Simulation summary

We ran DFT (r2SCAN) on RaMgSbH [P3m1] and found that its elastic stiffness constant C13 is 18.26 GPa, its elastic stiffness constant C33 is 44.69 GPa, its elastic stiffness constant C44 is 26.84 GPa, its ν (Hill average) is 0.221, its longitudinal wave speed cL in a polycrystal is 3.467 km/s and its shear sound speed (polycrystalline) is 2.075 km/s.
We ran DFT (PBEsol) on SrHSeBr [P63mc] and found that its elastic stiffness constant C13 is 15.07 GPa, its elastic stiffness constant C33 is 21.21 GPa, its elastic stiffness constant C44 is 11.83 GPa and its ν (Hill average) is 0.418.